Cr6IrRh (Pm-3)
functional: revTPSS
remark: doubtful: it includes the strain energy of another functional's geometry
alloy formation enthalpy from the Pm-3n parent compounds Cr3Ir and Cr3Rh: -0.786 meV/atom